When the scandium mercury antimonide Sc2Hg3Sb4 (#215) (under uniaxial strain of +3.6% in the [110] direction, other dimensions fixed) is calculated with revTPSS (remark: doubtful: the gap is so narrow that the bands may be inverted), the hole effective mass (harmonic mean over directions) is 0.123 m₀.

When C12H10Cl2HgN2O4 (#2) (at 0.5 GPa) is calculated with HSE06+D3 (remark: doubtful), the hole effective mass (harmonic mean over directions) is 1.952 m₀.

We ran DFT-r2SCAN on CdAuF5 (P-1) (-1.5% biaxial strain in the (001) plane) and found that its hole effective mass (harmonic mean over directions) is 1.889 m₀, its energy relative to the unstrained structure is 1.670 meV per atom and its average in-plane normal stress (+ tensile, − compressive) is -1.140 GPa.

We ran optB88-vdW on As2F12Zn (#2) (at 4.5 GPa) (remark: doubtful) and found that its hole effective mass (harmonic mean over directions) is 4.044 m₀.

When Cd4Se3Te (Cm) (+1.2% biaxial strain in the (100) plane) is calculated with DFT-PBEsol, the hole effective mass (harmonic mean over directions) is 0.141 m₀, the energy relative to the unstrained structure is 1.809 meV per atom and the average in-plane normal stress (+ tensile, − compressive) is 0.930 GPa.

When calcium tetraborate (#63) (ε_biax = +1.2% in the (001) plane) is calculated with DFT-r2SCAN, the hole effective mass (harmonic mean over directions) is 2.790 m₀, the energy relative to the unstrained structure is 2.877 meV per atom and the average in-plane normal stress (+ tensile, − compressive) is 5.000 GPa.

We ran MS-PBEl on ordered Cd0.375Zn0.625Te (#160) and found that its hole effective mass (harmonic mean over directions) is 0.265 m₀.

When silver thioarsenate (#31) ([100]–[010] shear strain: +4.5%) is calculated with MS-B86bl, the hole effective mass (harmonic mean over directions) is 1.011 m₀.

When Ba2H2Se (#139) (under uniaxial strain of -1.6% in the [100] direction) is calculated with DFT-HSE06 (remark: doubtful: two programs disagree under PBEsol), the hole effective mass (harmonic mean over directions) is 1.853 m₀.

When AsB4NP2 (#6) is calculated with DFT-r2SCAN, the hole effective mass (harmonic mean over directions) is 0.307 m₀.

When MoSSe3W (#11) (at 1 GPa) is calculated with r2SCAN+D3(BJ), the hole effective mass (harmonic mean over directions) is 0.812 m₀.

When the strontium bismuth tantalum oxide Sr2BiTaO6 (#225) is calculated with DFT-r2SCAN, the hole effective mass (harmonic mean over directions) is 0.347 m₀.